{"formula": "Cd₄SSeTe₂", "sg": "Amm2", "xc": "DFT-LDA", "ΔE_f [eV atom⁻¹]": -0.45}